Simulation summary

orthorhombic (Pca2_1) HfO2(001) ferroelectric capacitor with Mo(110) electrodes at zero bias, 8 cation planes thick, bcc Mo strained to fit the film, abrupt single-domain model, polarization counted from cubic fluorite, with 1/2 H added for each outermost cation at its top interface, at the bottom electrode by RPBE on r²SCAN+rVV10 geometries (remark: the same calculation in r2SCAN+rVV10 missed its lab check; includes any change in the interface's bonding) => change in electron Schottky barrier height on polarization reversal (P away from minus toward the electrode) -0.41 eV
orthorhombic (Pca2_1) Hf0.5Zr0.5O2(001) ferroelectric capacitor with Mo(110) electrodes at zero bias, 8 cation planes thick, ordered alloy, bcc Mo strained to fit the film, abrupt single-domain model, polarization counted from cubic fluorite, with 1/2 N added for each outermost cation at its top interface, at the top electrode by TASK on r²SCAN+rVV10 geometries (remark: the same calculation in r2SCAN+rVV10 missed its lab check; includes any change in the interface's bonding) => change in electron Schottky barrier height on polarization reversal (P away from minus toward the electrode) -0.26 eV
wurtzite Al0.67Sc0.33N(0001) capacitor with short-circuited Pt(111) electrodes, 8 cation planes thick, ordered alloy with zigzag chains of the rarer cation, fcc Pt strained to fit the film, single domain, with In in place of all the outermost cations at its top interface, at the top electrode by PBEsol on r²SCAN+rVV10 geometries (remark: the same calculation in r2SCAN+rVV10 missed its lab check; a band edge is near the Fermi level in r2SCAN+rVV10, so carriers may spill into the film; an interface reacted; includes any change in the interface's bonding) => change in electron Schottky barrier height on polarization reversal (P away from minus toward the electrode) -0.79 eV
orthorhombic (Pca2_1) Hf0.5Zr0.5O2(001) ferroelectric capacitor with W(110) electrodes at zero bias, 8 cation planes thick, ordered alloy, bcc W strained to fit the film, abrupt single-domain model, polarization counted from cubic fluorite, with 1/2 F added for each outermost cation at its top interface, at the top electrode by PBEsol with a finer k-mesh on r²SCAN+rVV10 geometries (remark: the same calculation in r2SCAN+rVV10 missed its lab check; includes any change in the interface's bonding) => change in electron Schottky barrier height on polarization reversal (P away from minus toward the electrode) -0.74 eV